Computed values

According to r²SCAN+rVV10, a 6-atom In cluster on bare β-Si<sub>3</sub>N<sub>4</sub>(0001) (unreacted with the surface) (remark: this method missed its lab check; the surface is metastable, as it has a lower form) has an energy of the heaped or upright form less the flat-lying form of 1.11 eV. At the rev-vdW-DF2 level, Nb6 adsorbed on single-layer 1T-HfS<sub>2</sub> (unreacted with the surface) (remark: the same calculation in r2SCAN+rVV10 missed its lab check; rests on an intact structure that is metastable against reacting with the surface) shows an energy of the heaped or upright form less the flat-lying form of -0.91 eV. At the RPBE level, a 5-atom Re cluster on bare TaC(100) (unreacted with the surface) (remark: the same calculation in r2SCAN+rVV10 missed its lab check) shows an energy of the heaped or upright form less the flat-lying form of -0.81 eV. At the r²SCAN+rVV10 level, a 6-atom Fe cluster on a free monolayer of MoS2, with one top S in 16 missing (unreacted with the surface) (remark: this method missed its lab check; the flat form isn't level) shows an energy of the heaped or upright form less the flat-lying form of -1.54 eV. According to r²SCAN+rVV10, a 6-atom Zn cluster on the bare ZrN(100) surface (unreacted with the surface) (remark: this method missed its lab check; a larger cell may hold a lower, longer shape; the program warned about an electronic state; the flat form isn't level) has an energy of the heaped or upright form less the flat-lying form of 0.24 eV. According to DFT-PBEsol, magnesium cluster containing 4 atoms, supported on titanium(0001) (unreacted with the surface) (remark: the same calculation in r2SCAN+rVV10 missed its lab check; a larger cell may hold a lower, longer shape; the program warned about an electronic state; the slab's magnetism may be an artefact; the heaped form may be barely stable, or a saddle) has an energy of the heaped or upright form less the flat-lying form of 1.43 eV. According to DFT-PBEsol, a 3-atom Sn cluster on monolayer MoSe2 (unreacted with the surface) (remark: the same calculation in r2SCAN+rVV10 missed its lab check) has an energy of the heaped or upright form less the flat-lying form of 0.14 eV. According to r²SCAN+rVV10, a 5-atom Mn cluster on TiN(111) terminated by a complete F layer at the positions of the next N layer (unreacted with the surface) (remark: this method missed its lab check; a larger cell may hold a lower, longer shape; rests on an intact structure that is metastable against reacting with the surface; an idealized termination) has an energy of the heaped or upright form less the flat-lying form of -0.85 eV.